Simulation summary

With r2SCAN+rVV10, we obtain for the reaction O-VCl3* + H2O + H2O → O-VCl2(OH)* + HCl + H2O (co-reactant's ligand exchange; following O-H* + VCl4 → O-VCl3* + HCl; the grafted V is bonded to one O and one OH of the surface) on α-cristobalite SiO2(101) terminated by 4.9 non-geminal single silanol groups per nm² (1.63 nm² cell) (remark: not checked against measurements) a co-adsorption energy of both molecules before reaction, negative if bound of -1.62 eV, an energy change on going from the separated reactants to the separated products of 0.04 eV, a reaction energy ΔE, separated reactants → adsorbed products (before desorption) of -0.76 eV and a combined desorption energy of both gas-phase products of 0.80 eV.